DFT results

gaseous SnCl3(NHtBu)⁻ (doublet, anion of: (tert-butylamido)trichlorotin) was studied in ωB97X-D3(BJ), where its Hirshfeld atomic charge of Sn equals 0.39 e, its minimum Hirshfeld atomic charge q(Cl) equals -0.39 e, its most positive Cl net atomic charge by Hirshfeld partitioning equals -0.32 e, its Hirshfeld charge on the tert-butylamido ligand equals -0.32 e, its Hirshfeld atomic spin population of tin equals 0.46 and its minimum Hirshfeld atomic spin population ρ_s(Cl) equals 0.10. gaseous SnMe3(NC4H8)⁻ (doublet, anion of: trimethyl(pyrrolidino)tin) was studied in ωB97X-D3(BJ) (remark: the ion is at best metastable), where its Hirshfeld atomic charge of Sn equals 0.27 e, its minimum Hirshfeld partial charge on any one CH3 ligand equals -0.31 e, its most positive Hirshfeld partial charge among the CH3 ligands equals -0.25 e, its Hirshfeld charge on the pyrrolidino ligand equals -0.46 e, its Hirshfeld atomic spin population of tin equals 0.49 and its minimum Hirshfeld spin population on a single methyl ligand equals 0.01. Within ωB97X-D3(BJ), gaseous SnMe(SiH3)⁺ (doublet, rearranged, cation of: methyl(silyl)tin) is found to have a Hirshfeld atomic charge of Sn of 0.63 e and a Hirshfeld atomic spin population of tin of 0.91. gaseous SnCl(NMe2)⁻ (doublet, anion of: chloro(dimethylamido)tin) was studied in ωB97X-D3(BJ), where its Hirshfeld atomic charge of Sn equals -0.11 e, its Hirshfeld atomic charge of Cl equals -0.44 e, its Hirshfeld charge on the NMe2 ligand equals -0.44 e, its Hirshfeld atomic spin population of tin equals 0.85, its Hirshfeld atomic spin population of chlorine equals 0.05 and its Hirshfeld spin population on the dimethylamido ligand equals 0.10. Within ωB97X-D3(BJ), gaseous SnCl2(OEt) (name: dichloro(ethoxo)tin) is found to have a Hirshfeld atomic charge of Sn of 0.55 e, a minimum Hirshfeld atomic charge q(Cl) of -0.19 e, a most positive Cl net atomic charge by Hirshfeld partitioning of -0.18 e, a Hirshfeld charge on the ethoxy ligand of -0.17 e, a Hirshfeld atomic spin population of tin of 0.56 and a minimum Hirshfeld atomic spin population ρ_s(Cl) of 0.13. gaseous SnEt2⁻ (doublet, anion of: diethyltin) was studied in ωB97X-D3(BJ), where its Hirshfeld atomic charge of Sn equals -0.30 e, its net Hirshfeld charge on each C2H5 ligand equals -0.35 e, its Hirshfeld atomic spin population of tin equals 0.84 and its Hirshfeld spin population on each ethyl ligand equals 0.08. Within ωB97X-D3(BJ), gaseous SnHMe (name: hydrido(methyl)tin) is found to have a Hirshfeld atomic charge of Sn of 0.31 e, a Hirshfeld charge on the terminal H atom bonded to the central Sn of -0.14 e and a Hirshfeld charge of the methyl ligand of -0.17 e. gaseous SnMe3(iPr) (name: isopropyltrimethyltin) was studied in ωB97X-D3(BJ), where its Hirshfeld atomic charge of Sn equals 0.50 e, its sum of Hirshfeld atomic charges within each CH3 ligand equals -0.13 e and its total Hirshfeld charge of the CH(CH₃)₂ moiety equals -0.11 e. Within ωB97X-D3(BJ), gaseous SnH2(CO)⁺ (doublet, cation of: carbonyldihydridotin) is found to have a Hirshfeld atomic charge of Sn of 0.71 e, a Hirshfeld charge q(H) per atom of 0.00 e, a Hirshfeld charge of the carbonyl ligand of 0.29 e, a Hirshfeld atomic spin population of tin of 0.75, an unpaired spin population on each hydrogen from Hirshfeld analysis of 0.10 and a Hirshfeld N_α − N_β for the carbonyl ligand of 0.05. Within ωB97X-D3(BJ), gaseous Sn(OH)(dmamp)⁺ (doublet, cation of: (1-dimethylamino-2-methyl-2-propoxo)(hydroxo)tin) is found to have a Hirshfeld atomic charge of Sn of 0.72 e, a Hirshfeld partial charge of the OH fragment of -0.13 e, a Hirshfeld charge on the 1-dimethylamino-2-methyl-2-propoxo ligand of 0.41 e, a Hirshfeld atomic spin population of tin of 0.55, a Hirshfeld spin density on the hydroxide ligand of 0.18 and a Hirshfeld spin population on the 1-dimethylamino-2-methyl-2-propoxo ligand of 0.27. gaseous Sn(OAc) (name: (acetato)tin) was studied in ωB97X-D3(BJ), where its Hirshfeld atomic charge of Sn equals 0.27 e, its Hirshfeld charge on the acetato ligand equals -0.27 e, its Hirshfeld atomic spin population of tin equals 0.93 and its Hirshfeld spin population on the acetato ligand equals 0.08. Within ωB97X-D3(BJ), gaseous SnBrI3⁻ (doublet, anion of: bromotriiodotin) is found to have a Hirshfeld atomic charge of Sn of 0.22 e, a Hirshfeld atomic charge of Br of -0.29 e, a minimum Hirshfeld atomic charge q(I) of -0.31 e, a most positive I net atomic charge by Hirshfeld partitioning of -0.30 e, a Hirshfeld atomic spin population of tin of 0.22 and a Hirshfeld atomic spin population of bromine of 0.07. gaseous Sn(NEtMe)2 (name: bis(ethylmethylamido)tin) was studied in ωB97X-D3(BJ), where its Hirshfeld atomic charge of Sn equals 0.34 e and its Hirshfeld charge on each ethylmethylamido ligand equals -0.17 e. Within ωB97X-D3(BJ), gaseous SnF(OH) (name: fluoro(hydroxo)tin) is found to have a Hirshfeld atomic charge of Sn of 0.58 e, a Hirshfeld atomic charge of F of -0.34 e and a Hirshfeld partial charge of the OH fragment of -0.24 e. Within ωB97X-D3(BJ), gaseous SnF2Br2 (name: dibromodifluorotin) is found to have a Hirshfeld atomic charge of Sn of 0.67 e, a Hirshfeld charge q(F) per atom of -0.27 e and a Hirshfeld charge q(Br) per atom of -0.07 e. Within ωB97X-D3(BJ), gaseous SnCl3⁻ (singlet, anion of: tin trichloride) is found to have a Hirshfeld atomic charge of Sn of 0.16 e and a Hirshfeld charge q(Cl) per atom of -0.39 e.